Relaxed structures from a DFT study of the reaction CoCp(CO)2 → Co(C5H5)(CO)* + CO (neutral ligand's displacement) on hydroxylated α-Al2O3(0001), with 15.3 bridging OH per nm²

They can include metastable forms and reference structures, such as a clean host or a free molecule. Learned potentials proposed many of the starting structures, and made any amorphous part.

A slab (Al49C7CoH26O86), relaxed in r2SCAN+rVV10 with the first 35 atoms held:
169
Lattice="12.5758 0 0 -6.2879 10.891 0 0 0 25" pbc="T T F"
Al 0.001 0 6
Al 8.085 1.556 6
Al 3.594 3.112 6
Al -0.897 4.668 6
Al 7.187 6.224 6
Al 2.696 7.78 6
Al -1.796 9.335 6
O 11.002 0.59 6.137
O 1.299 1.069 6.137
O 3.871 1.453 6.137
O 6.511 2.146 6.137
O 9.383 2.625 6.137
O -0.621 3.009 6.137
O 2.019 3.702 6.137
O 4.892 4.181 6.137
O 7.464 4.565 6.137
O -2.472 5.258 6.137
O 0.401 5.737 6.137
O 2.972 6.121 6.137
O 5.612 6.814 6.137
O -4.091 7.293 6.137
O -1.519 7.677 6.137
O 1.121 8.369 6.137
O 3.994 8.848 6.137
O 6.565 9.233 6.137
O -3.37 9.925 6.137
O -0.498 10.404 6.137
O 2.074 10.789 6.137
Al 5.391 1.038 7.002
Al 0.899 2.594 7.002
Al 8.984 4.149 7.002
Al 4.492 5.705 7.002
Al 0.001 7.261 7.002
Al -4.491 8.817 7.002
Al 3.594 10.373 7.002
Al 2.696 0.519 7.28
Al 10.78 2.075 7.281
Al 6.289 3.631 7.281
Al 1.797 5.187 7.281
Al -2.694 6.742 7.28
Al 5.39 8.299 7.281
Al 0.899 9.854 7.281
O 4.275 0.065 8.28
O 6.789 0.559 8.278
O 9.598 0.932 8.279
O -0.216 1.621 8.281
O 2.297 2.115 8.278
O 5.106 2.488 8.278
O 7.868 3.177 8.28
O 10.382 3.67 8.277
O 0.615 4.044 8.279
O 3.376 4.733 8.282
O 5.89 5.228 8.279
O 8.699 5.601 8.278
O -1.114 6.289 8.277
O 1.4 6.782 8.277
O 4.208 7.156 8.28
O 6.969 7.845 8.282
O -3.093 8.339 8.277
O -0.283 8.712 8.278
O 2.48 9.401 8.28
O 4.993 9.894 8.279
O -4.775 10.269 8.279
Al 3.595 3.11 9.149
Al -0.898 4.668 9.149
Al 8.087 1.555 9.152
Al 7.188 6.221 9.152
Al 2.695 7.779 9.151
Al -1.795 9.333 9.15
Al -6.287 10.889 9.151
Al 5.389 1.036 9.61
Al 0.894 2.596 9.611
Al 8.981 4.149 9.611
Al 4.488 5.707 9.611
Al -0.002 7.262 9.611
Al -4.494 8.817 9.611
Al 3.591 10.375 9.613
O 8.359 0.119 10.465
O 11.187 0.478 10.471
O 1.114 0.968 10.468
O 3.87 1.676 10.462
O 6.694 2.033 10.466
O 9.195 2.517 10.464
O -0.624 3.231 10.464
O 2.2 3.585 10.476
O 4.707 4.075 10.462
O 7.462 4.789 10.462
O -2.288 5.148 10.46
O 0.214 5.63 10.461
O 2.972 6.345 10.467
O 5.793 6.701 10.474
O 8.297 7.188 10.467
O -1.524 7.898 10.459
O 1.308 8.259 10.461
O 3.81 8.746 10.468
O 6.566 9.458 10.465
O -3.188 9.812 10.467
O -0.686 10.297 10.464
Al 2.697 0.517 11.376
Al 10.778 2.074 11.394
Al 6.293 3.629 11.383
Al 1.794 5.185 11.391
Al -2.694 6.739 11.385
Al 5.393 8.3 11.386
Al 0.897 9.85 11.389
Al 12.556 0.027 11.723
Al 8.061 1.573 11.724
Al 3.577 3.131 11.718
Al -0.919 4.684 11.716
Al 7.165 6.245 11.726
Al 2.673 7.799 11.721
Al -1.818 9.351 11.723
O 6.929 0.444 12.604
H 4.846 0.581 12.636
O 9.601 1.095 12.57
O -0.428 1.543 12.634
O 2.479 1.994 12.645
O 5.118 2.659 12.567
O 7.664 3.098 12.625
O 10.511 3.561 12.581
H 8.423 3.707 12.638
O 0.617 4.218 12.583
O 3.181 4.66 12.61
O 6.043 5.11 12.615
H 3.932 5.278 12.616
O 8.707 5.768 12.565
O -1.319 6.207 12.626
O 1.531 6.673 12.588
H -0.565 6.822 12.629
O 4.21 7.332 12.588
O 6.766 7.768 12.629
O -2.943 8.221 12.609
H 7.524 8.377 12.649
O -0.276 8.878 12.552
O 2.27 9.318 12.631
O 5.152 9.779 12.619
O -4.765 10.443 12.57
O -2.213 10.878 12.624
H 0.307 2.178 12.672
H 3.016 9.942 12.654
H 7.289 0.154 13.445
H 2.975 1.619 13.38
H 6.454 4.815 13.431
H -2.552 7.942 13.44
H 5.581 9.49 13.429
H 9.776 1.347 13.476
H 5.293 2.917 13.471
H -1.766 3.343 13.466
H 0.724 4.548 13.481
H 8.889 5.998 13.476
H 1.818 6.408 13.466
H 4.349 7.691 13.464
H -0.094 9.039 13.478
H -4.606 10.727 13.469
H 2.355 3.408 14.63
H 3.525 5.776 14.905
C 2.371 3.997 15.536
O -1.7 4.362 15.527
O 0.081 8.107 15.487
C -0.65 4.798 15.709
C 2.973 5.26 15.677
C 0.431 7.028 15.689
Co 0.915 5.417 16.027
C 1.723 3.691 16.783
H 1.148 2.8 16.984
C 2.705 5.736 17.01
H 3.016 6.69 17.408
C 1.965 4.749 17.705
H 1.613 4.806 18.722

A slab (Al49C7CoH26O86), relaxed in r2SCAN+rVV10 with the first 35 atoms held:
169
Lattice="12.5758 0 0 -6.2879 10.891 0 0 0 25" pbc="T T F"
Al 0.001 0 6
Al 8.085 1.556 6
Al 3.594 3.112 6
Al -0.897 4.668 6
Al 7.187 6.224 6
Al 2.696 7.78 6
Al -1.796 9.335 6
O 11.002 0.59 6.137
O 1.299 1.069 6.137
O 3.871 1.453 6.137
O 6.511 2.146 6.137
O 9.383 2.625 6.137
O -0.621 3.009 6.137
O 2.019 3.702 6.137
O 4.892 4.181 6.137
O 7.464 4.565 6.137
O -2.472 5.258 6.137
O 0.401 5.737 6.137
O 2.972 6.121 6.137
O 5.612 6.814 6.137
O -4.091 7.293 6.137
O -1.519 7.677 6.137
O 1.121 8.369 6.137
O 3.994 8.848 6.137
O 6.565 9.233 6.137
O -3.37 9.925 6.137
O -0.498 10.404 6.137
O 2.074 10.789 6.137
Al 5.391 1.038 7.002
Al 0.899 2.594 7.002
Al 8.984 4.149 7.002
Al 4.492 5.705 7.002
Al 0.001 7.261 7.002
Al -4.491 8.817 7.002
Al 3.594 10.373 7.002
Al 2.696 0.519 7.28
Al 10.78 2.075 7.281
Al 6.289 3.631 7.281
Al 1.798 5.187 7.28
Al -2.694 6.743 7.281
Al 5.39 8.298 7.281
Al 0.899 9.854 7.281
O 4.275 0.065 8.28
O 6.789 0.559 8.278
O 9.598 0.933 8.279
O -0.216 1.621 8.281
O 2.297 2.114 8.276
O 5.107 2.488 8.278
O 7.869 3.178 8.281
O 10.382 3.671 8.278
O 0.614 4.044 8.277
O 3.378 4.733 8.278
O 5.891 5.227 8.278
O 8.7 5.601 8.28
O -1.116 6.289 8.28
O 1.399 6.783 8.277
O 4.209 7.157 8.278
O 6.97 7.845 8.281
O -3.092 8.338 8.278
O -0.284 8.712 8.279
O 2.479 9.401 8.28
O 4.992 9.895 8.28
O -4.775 10.268 8.28
Al 3.595 3.11 9.148
Al -0.897 4.667 9.148
Al -1.796 9.334 9.15
Al 8.086 1.555 9.15
Al 7.187 6.222 9.152
Al 2.697 7.778 9.152
Al -6.287 10.889 9.153
Al 5.388 1.039 9.611
Al 0.897 2.593 9.609
Al 8.98 4.151 9.612
Al 4.49 5.706 9.611
Al -0.002 7.262 9.609
Al -4.495 8.818 9.612
Al 3.591 10.372 9.613
O 8.361 0.122 10.464
O 11.186 0.479 10.472
O 1.111 0.966 10.47
O 3.868 1.675 10.46
O 6.695 2.034 10.467
O 9.197 2.521 10.466
O -0.624 3.23 10.462
O 2.206 3.588 10.459
O 4.707 4.075 10.462
O 7.463 4.789 10.466
O -2.288 5.146 10.471
O 0.212 5.629 10.46
O 2.969 6.344 10.458
O 5.796 6.702 10.469
O 8.299 7.189 10.467
O -1.52 7.899 10.466
O 1.304 8.258 10.466
O 3.806 8.743 10.468
O 6.562 9.457 10.467
O -3.187 9.813 10.468
O -0.684 10.299 10.465
Al 2.697 0.519 11.386
Al 10.779 2.074 11.384
Al 6.288 3.629 11.392
Al 1.8 5.184 11.377
Al -2.695 6.741 11.385
Al 5.387 8.296 11.395
Al 0.901 9.852 11.385
Al 12.554 0.019 11.726
Al 8.061 1.577 11.721
Al 3.573 3.132 11.717
Al -0.909 4.685 11.717
Al 7.162 6.243 11.723
Al 2.67 7.795 11.726
Al -1.817 9.357 11.72
O 6.94 0.443 12.61
O 9.605 1.105 12.57
O -0.417 1.548 12.637
O 2.452 1.999 12.613
H 0.339 2.162 12.625
O 5.113 2.655 12.561
O 7.664 3.098 12.629
O -2.045 3.563 12.606
H 8.414 3.715 12.65
O 0.634 4.205 12.552
O 3.172 4.657 12.615
O 6.039 5.111 12.61
H 3.921 5.276 12.642
O 8.706 5.772 12.575
O -1.309 6.21 12.631
O 1.531 6.665 12.589
H -0.551 6.823 12.631
O 4.211 7.323 12.567
O 6.764 7.765 12.63
O -2.939 8.221 12.611
H 7.513 8.384 12.649
O -0.278 8.88 12.572
O 2.269 9.318 12.628
O 5.139 9.782 12.613
O -4.767 10.435 12.57
O -2.219 10.876 12.628
H 4.821 0.602 12.651
H 3.027 9.926 12.654
H 7.341 0.158 13.435
H 2.875 1.72 13.429
H -1.67 3.268 13.439
H 6.426 4.817 13.439
H 1.862 6.372 13.442
H -2.532 7.94 13.434
H 5.518 9.485 13.444
H 9.758 1.365 13.477
H 5.249 2.885 13.48
H 0.869 4.409 13.461
H 8.842 6.065 13.475
H 4.347 7.545 13.488
H -0.112 9.164 13.47
H -4.592 10.701 13.472
H -0.902 5.334 14.635
H -0.222 2.733 15.009
O 3.685 2.972 15.36
C -0.518 4.882 15.543
C 2.808 3.674 15.61
C -0.176 3.527 15.743
O 3.134 7.034 15.653
C 2.47 6.106 15.815
Co 1.512 4.705 16.053
C -0.207 5.575 16.759
H -0.322 6.636 16.918
C 0.31 3.379 17.095
H 0.662 2.458 17.534
C 0.262 4.638 17.73
H 0.566 4.861 18.74

A slab (Al49C7CoH26O86), relaxed in r2SCAN+rVV10 with the first 35 atoms held:
169
Lattice="12.5758 0 0 -6.2879 10.891 0 0 0 25" pbc="T T F"
Al 0.001 0 6
Al 8.085 1.556 6
Al 3.594 3.112 6
Al -0.897 4.668 6
Al 7.187 6.224 6
Al 2.696 7.78 6
Al -1.796 9.335 6
O 11.002 0.59 6.137
O 1.299 1.069 6.137
O 3.871 1.453 6.137
O 6.511 2.146 6.137
O 9.383 2.625 6.137
O -0.621 3.009 6.137
O 2.019 3.702 6.137
O 4.892 4.181 6.137
O 7.464 4.565 6.137
O -2.472 5.258 6.137
O 0.401 5.737 6.137
O 2.972 6.121 6.137
O 5.612 6.814 6.137
O -4.091 7.293 6.137
O -1.519 7.677 6.137
O 1.121 8.369 6.137
O 3.994 8.848 6.137
O 6.565 9.233 6.137
O -3.37 9.925 6.137
O -0.498 10.404 6.137
O 2.074 10.789 6.137
Al 5.391 1.038 7.002
Al 0.899 2.594 7.002
Al 8.984 4.149 7.002
Al 4.492 5.705 7.002
Al 0.001 7.261 7.002
Al -4.491 8.817 7.002
Al 3.594 10.373 7.002
Al 2.696 0.519 7.281
Al 10.78 2.075 7.281
Al 6.288 3.631 7.28
Al 1.797 5.187 7.281
Al -2.694 6.743 7.281
Al 5.39 8.298 7.281
Al 0.899 9.854 7.281
O 4.275 0.065 8.28
O 6.788 0.558 8.276
O 9.598 0.933 8.279
O -0.216 1.621 8.281
O 2.297 2.114 8.277
O 5.106 2.488 8.276
O 7.869 3.178 8.28
O 10.382 3.671 8.279
O 0.614 4.044 8.279
O 3.376 4.734 8.278
O 5.891 5.228 8.278
O 8.7 5.601 8.28
O -1.115 6.288 8.282
O 1.399 6.782 8.278
O 4.208 7.157 8.279
O 6.97 7.845 8.28
O -3.092 8.338 8.279
O -0.284 8.711 8.278
O 2.479 9.4 8.28
O 4.993 9.894 8.278
O -4.775 10.268 8.28
Al 8.084 1.554 9.149
Al 3.595 3.111 9.149
Al 7.188 6.223 9.149
Al -0.896 4.666 9.153
Al 2.696 7.778 9.151
Al -1.794 9.334 9.151
Al -6.287 10.89 9.151
Al 5.387 1.037 9.611
Al 0.896 2.594 9.611
Al 8.981 4.149 9.61
Al 4.489 5.706 9.61
Al -0.002 7.262 9.612
Al -4.493 8.819 9.611
Al 3.589 10.373 9.612
O 8.359 0.121 10.462
O 11.186 0.476 10.469
O 1.112 0.963 10.467
O 3.869 1.676 10.464
O 6.694 2.036 10.46
O 9.198 2.52 10.466
O -0.623 3.232 10.465
O 2.203 3.589 10.464
O 4.704 4.073 10.455
O 7.464 4.789 10.464
O -2.29 5.142 10.473
O 0.213 5.631 10.467
O 2.972 6.347 10.463
O 5.796 6.704 10.469
O 8.298 7.189 10.467
O -1.522 7.9 10.464
O 1.304 8.258 10.468
O 3.807 8.745 10.467
O 6.564 9.453 10.468
O -3.188 9.813 10.47
O -0.686 10.297 10.463
Al 2.697 0.519 11.389
Al 10.78 2.072 11.385
Al 6.284 3.625 11.384
Al 1.799 5.185 11.385
Al -2.691 6.742 11.382
Al 5.389 8.295 11.388
Al 0.898 9.853 11.393
Al 12.556 0.019 11.722
Al 8.063 1.574 11.718
Al 3.571 3.133 11.719
Al -0.918 4.687 11.728
Al 7.165 6.235 11.717
Al 2.669 7.801 11.721
Al -1.819 9.358 11.723
O 6.922 0.45 12.583
O 9.604 1.096 12.564
O -0.421 1.541 12.629
O 2.445 2.002 12.609
H 0.336 2.152 12.645
O 5.108 2.666 12.576
O 7.663 3.095 12.62
O -2.037 3.551 12.626
H 8.41 3.717 12.629
O 0.625 4.209 12.566
O 3.171 4.657 12.616
O 6.025 5.109 12.581
H 3.926 5.271 12.64
O 8.707 5.773 12.577
O -1.321 6.21 12.629
O 1.546 6.667 12.608
O 4.21 7.33 12.579
O 6.768 7.754 12.643
O -2.941 8.221 12.616
O -0.281 8.88 12.571
O 2.267 9.32 12.629
O 5.149 9.775 12.617
O -4.768 10.433 12.571
O -2.221 10.879 12.628
H 4.821 0.602 12.655
H -0.565 6.822 12.651
H 7.521 8.371 12.654
H 3.008 9.948 12.656
H 2.841 1.729 13.44
H -1.6 3.24 13.424
H 1.936 6.376 13.436
H -2.52 7.94 13.433
H 5.566 9.493 13.435
H 7.211 0.229 13.47
H 9.767 1.35 13.472
H 5.267 2.982 13.468
H 0.818 4.437 13.475
H 6.307 4.823 13.455
H 8.868 6.121 13.453
H 4.335 7.652 13.472
H -0.107 9.136 13.477
H -4.597 10.705 13.473
H 8.604 4.447 14.836
H 6.817 6.478 14.75
O 6.3 1.219 15.512
C 7.041 5.842 15.598
C 6.203 2.348 15.714
C 7.988 4.799 15.651
O 3.241 4.128 15.817
C 4.387 4.088 15.898
Co 6.096 4.021 16.083
C 6.394 5.894 16.88
C 7.942 4.226 16.973
H 5.596 6.57 17.147
H 8.541 3.394 17.311
C 6.984 4.927 17.743
H 6.718 4.737 18.77

A slab (Al49C7CoH26O86), relaxed in r2SCAN+rVV10 with the first 35 atoms held:
169
Lattice="12.5758 0 0 -6.2879 10.891 0 0 0 25" pbc="T T F"
Al 0.001 0 6
Al 8.085 1.556 6
Al 3.594 3.112 6
Al -0.897 4.668 6
Al 7.187 6.224 6
Al 2.696 7.78 6
Al -1.796 9.335 6
O 11.002 0.59 6.137
O 1.299 1.069 6.137
O 3.871 1.453 6.137
O 6.511 2.146 6.137
O 9.383 2.625 6.137
O -0.621 3.009 6.137
O 2.019 3.702 6.137
O 4.892 4.181 6.137
O 7.464 4.565 6.137
O -2.472 5.258 6.137
O 0.401 5.737 6.137
O 2.972 6.121 6.137
O 5.612 6.814 6.137
O -4.091 7.293 6.137
O -1.519 7.677 6.137
O 1.121 8.369 6.137
O 3.994 8.848 6.137
O 6.565 9.233 6.137
O -3.37 9.925 6.137
O -0.498 10.404 6.137
O 2.074 10.788 6.137
Al 5.39 1.038 7.002
Al 0.899 2.594 7.002
Al 8.984 4.149 7.002
Al 4.492 5.705 7.002
Al 0.001 7.261 7.002
Al -4.49 8.817 7.002
Al 3.594 10.373 7.002
Al 2.695 0.519 7.281
Al 10.78 2.075 7.281
Al 6.289 3.631 7.281
Al 1.797 5.187 7.281
Al -2.694 6.743 7.281
Al 5.39 8.299 7.281
Al 0.898 9.854 7.28
O 4.274 0.066 8.282
O 6.787 0.56 8.278
O 9.597 0.933 8.279
O -0.215 1.622 8.281
O 2.298 2.116 8.279
O 5.106 2.49 8.279
O 7.869 3.177 8.282
O 10.382 3.67 8.279
O 0.616 4.045 8.28
O 3.377 4.732 8.281
O 5.89 5.227 8.28
O 8.7 5.6 8.279
O -1.114 6.288 8.28
O 1.399 6.782 8.276
O 4.209 7.156 8.278
O 6.969 7.844 8.282
O -3.094 8.339 8.279
O -0.285 8.712 8.278
O 2.478 9.401 8.277
O 4.993 9.895 8.276
O -4.775 10.268 8.28
Al 2.696 7.78 9.144
Al 8.085 1.554 9.154
Al 3.595 3.11 9.151
Al -0.897 4.666 9.151
Al 7.189 6.222 9.151
Al -1.796 9.333 9.153
Al -6.287 10.89 9.151
Al 5.388 1.037 9.612
Al 0.896 2.594 9.612
Al 8.982 4.148 9.612
Al 4.489 5.707 9.61
Al -0.004 7.262 9.61
Al -4.494 8.818 9.612
Al 3.59 10.376 9.61
O 8.356 0.12 10.46
O 11.19 0.478 10.464
O 1.115 0.965 10.467
O 3.87 1.679 10.465
O 6.694 2.034 10.469
O 9.196 2.518 10.468
O -0.621 3.232 10.465
O 2.203 3.59 10.472
O 4.706 4.079 10.469
O 7.462 4.789 10.464
O -2.288 5.144 10.467
O 0.213 5.633 10.465
O 2.969 6.342 10.459
O 5.793 6.701 10.477
O 8.298 7.187 10.468
O -1.524 7.899 10.46
O 1.306 8.258 10.459
O 3.807 8.745 10.457
O 6.564 9.454 10.466
O -3.188 9.812 10.471
O -0.687 10.298 10.467
Al 2.699 0.518 11.387
Al 10.78 2.072 11.39
Al 6.292 3.629 11.384
Al 1.795 5.187 11.385
Al -2.691 6.74 11.385
Al 5.385 8.299 11.391
Al 0.897 9.853 11.387
Al 12.557 0.021 11.721
Al 8.065 1.573 11.73
Al 3.573 3.133 11.723
Al -0.921 4.684 11.723
Al 7.168 6.243 11.722
Al 2.67 7.801 11.706
Al -1.817 9.354 11.728
O 6.932 0.445 12.606
H 4.831 0.592 12.649
O 9.61 1.094 12.555
O -0.422 1.54 12.629
O 2.453 2.002 12.618
O 5.116 2.66 12.568
O 7.662 3.099 12.628
O -2.049 3.555 12.606
H 8.425 3.702 12.648
O 0.623 4.215 12.573
O 3.181 4.663 12.63
O 6.049 5.113 12.625
H 3.93 5.284 12.609
O 8.709 5.766 12.566
O -1.319 6.207 12.627
O 1.548 6.67 12.604
H -0.566 6.822 12.644
O 4.204 7.339 12.57
O 6.772 7.767 12.633
O -2.939 8.22 12.614
H 7.525 8.384 12.645
O -0.272 8.875 12.553
O 2.272 9.323 12.619
O 5.14 9.781 12.603
H 3.023 9.941 12.629
O -4.767 10.436 12.572
O -2.219 10.878 12.628
H 0.327 2.158 12.657
H 7.292 0.156 13.448
H 2.866 1.703 13.432
H -1.685 3.261 13.443
H 6.476 4.793 13.425
H 1.953 6.402 13.432
H -2.537 7.933 13.438
H 5.51 9.498 13.442
H 9.817 1.225 13.479
H 5.296 2.904 13.475
H 0.768 4.502 13.474
H 8.894 6.011 13.472
H 4.252 7.673 13.472
H -0.067 9.011 13.478
H -4.609 10.715 13.474
H 6.025 7.083 14.647
H 3.927 5.415 14.812
O 0.861 8.22 15.433
C 5.405 6.917 15.522
O 3.941 10.812 15.457
C 4.303 6.045 15.607
C 1.991 8.115 15.633
C 3.852 9.68 15.653
Co 3.667 8.008 15.979
C 5.512 7.597 16.785
C 3.736 6.177 16.926
H 6.245 8.353 17.025
H 2.865 5.651 17.286
C 4.508 7.106 17.666
H 4.341 7.416 18.685

A slab (Al49C6CoH26O85), relaxed in r2SCAN+rVV10 with the first 35 atoms held:
167
Lattice="12.5758 0 0 -6.2879 10.891 0 0 0 25" pbc="T T F"
Al 0.001 0 6
Al 8.085 1.556 6
Al 3.594 3.112 6
Al -0.897 4.668 6
Al 7.187 6.224 6
Al 2.696 7.78 6
Al -1.796 9.335 6
O 11.002 0.59 6.137
O 1.299 1.069 6.137
O 3.871 1.453 6.137
O 6.511 2.146 6.137
O 9.383 2.625 6.137
O -0.621 3.009 6.137
O 2.019 3.702 6.137
O 4.892 4.181 6.137
O 7.464 4.565 6.137
O -2.472 5.258 6.137
O 0.401 5.737 6.137
O 2.972 6.121 6.137
O 5.612 6.814 6.137
O -4.091 7.293 6.137
O -1.519 7.677 6.137
O 1.121 8.369 6.137
O 3.994 8.848 6.137
O 6.565 9.233 6.137
O -3.37 9.925 6.137
O -0.498 10.404 6.137
O 2.074 10.789 6.137
Al 5.391 1.038 7.002
Al 0.899 2.594 7.002
Al 8.984 4.149 7.002
Al 4.492 5.705 7.002
Al 0.001 7.261 7.002
Al -4.491 8.817 7.002
Al 3.594 10.373 7.002
Al 2.695 0.518 7.281
Al 10.78 2.075 7.281
Al 6.29 3.63 7.281
Al 1.797 5.187 7.281
Al -2.694 6.742 7.28
Al 5.391 8.299 7.281
Al 0.899 9.855 7.28
O 4.276 0.066 8.279
O 6.788 0.56 8.278
O 9.598 0.932 8.278
O -0.215 1.622 8.278
O 2.298 2.119 8.283
O 5.108 2.492 8.281
O 7.869 3.176 8.28
O 10.382 3.67 8.276
O 0.618 4.045 8.282
O 3.378 4.732 8.284
O 5.888 5.224 8.281
O 8.699 5.6 8.277
O -1.115 6.289 8.276
O 1.401 6.782 8.278
O 4.206 7.153 8.282
O 6.969 7.843 8.28
O -3.093 8.338 8.277
O -0.284 8.712 8.277
O 2.478 9.401 8.277
O 4.993 9.893 8.276
O -4.775 10.268 8.277
Al 0.002 0 9.15
Al -0.899 4.666 9.15
Al 2.695 7.782 9.149
Al 8.087 1.553 9.153
Al 3.598 3.11 9.15
Al 7.189 6.22 9.15
Al -1.797 9.334 9.151
Al 5.391 1.034 9.611
Al 0.898 2.597 9.617
Al 8.98 4.147 9.612
Al 4.49 5.705 9.611
Al -0.007 7.265 9.607
Al -4.494 8.815 9.611
Al 3.591 10.373 9.61
O 8.359 0.118 10.463
O 11.187 0.475 10.463
O 1.114 0.963 10.46
O 3.87 1.676 10.455
O 6.694 2.032 10.47
O 9.198 2.517 10.466
O -0.623 3.234 10.461
O 2.213 3.604 10.491
O 4.697 4.082 10.488
O 7.461 4.785 10.46
O -2.291 5.143 10.466
O 0.204 5.635 10.453
O 2.972 6.325 10.48
O 5.795 6.698 10.47
O 8.298 7.185 10.463
O -1.523 7.9 10.46
O 1.306 8.253 10.463
O 3.805 8.74 10.457
O 6.565 9.454 10.462
O -3.188 9.811 10.465
O -0.683 10.296 10.463
Al 2.695 0.509 11.386
Al 10.783 2.07 11.389
Al 6.297 3.622 11.393
Al 1.763 5.196 11.377
Al -2.692 6.741 11.388
Al 5.392 8.297 11.383
Al 0.9 9.85 11.389
Al 12.555 0.019 11.72
Al 8.066 1.571 11.726
Al 3.585 3.108 11.719
Al -0.927 4.684 11.723
Al 7.171 6.241 11.719
Al 2.669 7.792 11.717
Al -1.817 9.353 11.723
O 6.938 0.438 12.605
O 9.607 1.092 12.564
O -0.429 1.537 12.616
O 2.45 1.991 12.583
O 5.118 2.652 12.576
O 7.671 3.095 12.628
O -2.041 3.551 12.614
H 8.43 3.703 12.647
O 0.626 4.23 12.554
O 6.05 5.101 12.602
O 8.709 5.764 12.564
O -1.323 6.209 12.621
O 1.553 6.654 12.593
H -0.569 6.823 12.647
O 4.214 7.333 12.56
O 6.762 7.757 12.628
O -2.948 8.223 12.602
O -0.276 8.873 12.565
O 2.274 9.312 12.629
O 5.142 9.774 12.608
H 3.022 9.933 12.649
O -4.773 10.439 12.574
O -2.219 10.873 12.621
H 4.817 0.602 12.656
H 0.322 2.149 12.675
O 3.23 4.637 12.748
H 3.98 5.261 12.652
H 7.515 8.372 12.662
H 7.31 0.169 13.448
H 2.811 1.725 13.432
H -1.648 3.273 13.445
H 6.443 4.781 13.418
H 4.311 7.696 13.44
H -2.575 7.949 13.443
H 5.545 9.507 13.438
H 9.792 1.33 13.472
H 5.194 2.931 13.492
H 0.799 4.5 13.464
H 8.885 6.001 13.474
H 1.856 6.386 13.474
H -0.111 9.123 13.474
H -4.627 10.725 13.476
H 5.314 6.325 14.504
Co 3.041 4.567 14.774
C 1.907 3.319 14.968
C 4.62 5.921 15.224
H 2.969 7.454 15.248
O 1.158 2.483 15.274
C 3.36 6.503 15.583
H 5.698 4.092 15.924
C 4.816 4.714 15.939
C 2.741 5.614 16.488
C 3.631 4.496 16.695
H 1.774 5.736 16.951
H 3.429 3.653 17.337
